a-In–Ga–Zn–O with cation ratio In:Ga:Zn = 3:1:1, In atom (bonded to 5 O at 2.03 to 2.38 Å), pristine structure from quench run 1 by r²SCAN with semicore states (remark: such values missed their lab check, which had only other elements; a learned potential made the glass; the sign means little, as η is near 1) => quadrupole coupling C_Q of ¹¹⁵In 118 MHz
a-In–Ga–Zn–O with cation ratio In:Ga:Zn = 2:1:2, In atom (with a share of the trapped electrons; neighbours O at 2.02, 2.11, 2.12 and 2.19 Å; nearest metal Zn at 2.96 Å; 2.21 Å from the defect) at an O vacancy holding one H (charge -1; as H on metal; the missing O was bonded to 3 In and 1 Ga; nearest metals Ga at 1.6 Å, In at 2.2 Å, In at 2.4 Å, In at 2.5 Å and Ga at 3.4 Å) by HSE06 on r²SCAN geometries (remark: such values missed their lab check, which had only other elements; a learned potential made the glass; the structure isn't a minimum in HSE06; it may ionize in a larger cell; metals trap two of the electrons, and in HSE06 such forms are almost never as stable as charge +1; the sign means little, as η is near 1) => quadrupole coupling C_Q of ¹¹⁵In -269 MHz, field-gradient asymmetry η 0.92